r2SCAN+rVV10 run on perovskite-phase BaTiO3 with Ca occupying 2 of the Ba sites and Zr occupying 2 of the Ti sites in 8 formula units, SG Cm, 1 SQS cell, unstressed (remark: not checked against measurements; its symmetry isn't settled) finished: mean bond length of Ca = 2.561 Å, shortest bond of Ca = 2.398 Å, effective coordination number of Ca = 7.1, largest displacement of Ca from its ideal site = 0.54 Å, mean bond length of Ba = 2.860 Å, shortest bond of Ba = 2.780 Å